{"compound": "TiNbNi2Zn2", "space_group": "P-3m1", "system": "+1% uniaxial strain along [1-100]", "method": "HSE06", "electronic density of states near the Fermi level (within about 0.2 eV) [states/eV per atom]": 0.360, "elastic strain energy [meV/atom]": 0.870, "uniaxial normal stress (compression negative) [GPa]": 2.087}
{"compound": "MoRh", "space_group": "P21/m", "system": "on the lattice of TaRh", "method": "optB86b-vdW", "electronic density of states near the Fermi level (within about 0.2 eV) [states/eV per atom]": 0.911, "average electron speed at the Fermi level [10⁵ m/s]": 4.254}
{"compound": "WTi2VC4", "space_group": "Pmm2", "method": "r²SCAN-L", "electronic density of states near the Fermi level (within about 0.2 eV) [states/eV per atom]": 0.853}
{"compound": "TaNiCu", "space_group": "P-6m2", "method": "r2SCAN", "electronic density of states near the Fermi level (within about 0.2 eV) [states/eV per atom]": 0.658, "average electron speed at the Fermi level [10⁵ m/s]": 4.578, "ħω_p (directional average) [eV]": 5.741, "unscreened plasma energy in the basal plane [eV]": 5.239, "c-axis unscreened plasma energy [eV]": 6.632, "directionally averaged resistivity–mean free path product [10⁻¹⁶ Ω m²]": 7.898}
{"compound": "Zr3S3Se2Te", "space_group": "P3m1", "method": "vdW-DF3-opt2", "electronic density of states near the Fermi level (within about 0.2 eV) [states/eV per atom]": 0.209}
{"compound": "PtPdSe4", "space_group": "C2/m", "system": "+0.75% biaxial strain in the (100) plane", "method": "vdW-DF-cx", "electronic density of states near the Fermi level (within about 0.2 eV) [states/eV per atom]": 0.359}
{"compound": "Zr2AgCu", "space_group": "P4mm", "method": "r²SCAN+SOC", "electronic density of states near the Fermi level (within about 0.2 eV) [states/eV per atom]": 0.556, "average electron speed at the Fermi level [10⁵ m/s]": 4.927}
{"compound": "Ti2NbRuAl4", "space_group": "Pmmm", "method": "HSE12", "electronic density of states near the Fermi level (within about 0.2 eV) [states/eV per atom]": 0.386}
{"compound": "MnPtNi4", "space_group": "Cmmm", "system": "+1.5% uniaxial strain along [100], other dimensions held", "method": "HSE06", "electronic density of states near the Fermi level (within about 0.2 eV) [states/eV per atom]": 0.304, "spin polarisation near the Fermi level [%]": -31.13, "maximum site-projected spin moment [μ_B]": 4.194, "elastic strain energy [meV/atom]": 1.817, "uniaxial normal stress (compression negative) [GPa]": 2.830}
{"compound": "BaIrTe", "space_group": "P-6m2", "method": "HSE06", "electronic density of states near the Fermi level (within about 0.2 eV) [states/eV per atom]": 0.546}
{"compound": "In2Al2PBi3", "space_group": "R3m", "method": "vdW-DF-C09", "electronic density of states near the Fermi level (within about 0.2 eV) [states/eV per atom]": 0.119}
{"compound": "CaScTaPt2", "space_group": "I-4m2", "method": "HISS", "electronic density of states near the Fermi level (within about 0.2 eV) [states/eV per atom]": 0.336}
{"compound": "Nb3Mo4", "space_group": "R-3m", "method": "SCAN", "electronic density of states near the Fermi level (within about 0.2 eV) [states/eV per atom]": 0.491}
{"compound": "MgTiZn", "space_group": "P4/nmm", "system": "on the lattice of MgHfZn", "method": "r²SCAN+SOC", "electronic density of states near the Fermi level (within about 0.2 eV) [states/eV per atom]": 0.676}
{"compound": "TiRu2CN2", "space_group": "Cm", "system": "on the lattice of TiMo2CN2", "method": "AM05", "electronic density of states near the Fermi level (within about 0.2 eV) [states/eV per atom]": 0.508}
{"compound": "PdCd", "space_group": "Pm-3m", "system": "on the lattice of PdIn", "method": "LAK", "electronic density of states near the Fermi level (within about 0.2 eV) [states/eV per atom]": 0.407}
{"compound": "CaPdCu2", "space_group": "R3m", "method": "PBEsol", "electronic density of states near the Fermi level (within about 0.2 eV) [states/eV per atom]": 0.370, "average electron speed at the Fermi level [10⁵ m/s]": 6.973, "Voigt–Reuss–Hill shear modulus [GPa]": 28.96, "E_VRH [GPa]": 75.04, "elastic constant C11 [GPa]": 146.0, "elastic constant C12 [GPa]": 47.30}
{"compound": "YHf2Rh3", "space_group": "P4/mmm", "method": "BEEF-vdW", "electronic density of states near the Fermi level (within about 0.2 eV) [states/eV per atom]": 0.826}
{"compound": "TiNb2N", "space_group": "P4/nmm", "method": "HSE06", "electronic density of states near the Fermi level (within about 0.2 eV) [states/eV per atom]": 0.474}
{"compound": "HfRuRhAl", "space_group": "F-43m", "method": "PBEsol", "electronic density of states near the Fermi level (within about 0.2 eV) [states/eV per atom]": 0.074, "Voigt–Reuss–Hill shear modulus [GPa]": 112.9, "E_VRH [GPa]": 288.7, "elastic constant C11 [GPa]": 381.5, "elastic constant C12 [GPa]": 134.7, "elastic constant C44 [GPa]": 106.5}
{"compound": "LaY2Cu", "space_group": "P4mm", "method": "HSE06", "electronic density of states near the Fermi level (within about 0.2 eV) [states/eV per atom]": 1.158}
{"compound": "La2SnSe", "space_group": "P4/mmm", "method": "r²SCAN+SOC", "electronic density of states near the Fermi level (within about 0.2 eV) [states/eV per atom]": 0.219, "average electron speed at the Fermi level [10⁵ m/s]": 4.675}
{"compound": "VPt3", "space_group": "Pm-3m", "system": "+1.5% uniaxial strain along [001]", "method": "HISS", "electronic density of states near the Fermi level (within about 0.2 eV) [states/eV per atom]": 0.346, "spin polarisation near the Fermi level [%]": 49.68, "maximum site-projected spin moment [μ_B]": 1.996, "elastic strain energy [meV/atom]": 3.051, "uniaxial normal stress (compression negative) [GPa]": 4.289, "measured": "unstrained VPt3 (phase not stated): ordered moment = 1 μB (for V, 1.7 K, atomically ordered)"}
{"compound": "NbW2S4", "space_group": "C2/m", "method": "r2SCAN", "electronic density of states near the Fermi level (within about 0.2 eV) [states/eV per atom]": 0.397}